DFT results

When the aqueous-phase reaction of V(O)(OH)2(OV(O)(OH)2) with H2O to give two molecules of V(O)(OH)3 (undissociated molecules at 1 mol/L in pure water, no explicit solvent) is calculated with r²SCAN-D4/SMD//B3LYP-D4 (remark: checked against only a few measurements), the ΔG_rxn at 25 °C is 6.1 kJ/mol.